{"compound": "adsorbate-free W(110)", "system": "surface W atom (bonded to H and 10 W; level with the adsorbate-free surface's top heavy atom; one of 2 alike) beside the adsorbed product of the step BH3 → BH2* + H*, coverage 0.88 × 10¹⁴ cm⁻²", "method": "r2SCAN ΔSCF on r2SCAN+rVV10 geometries", "remark": "its lab check passed, but had no case like this; the product may have lower forms", "W 4f7/2 BE (vs. EF, one-point calibration to experiment) [eV]": 31.19, "W 4f7/2 binding energy shift relative to the substrate peak [eV]": -0.20, "W 4f7/2 CLS in the initial-state approximation, relative to the substrate peak [eV]": -0.08, "final-state contribution to the W 4f7/2 core-level shift relative to the substrate peak [eV]": -0.12}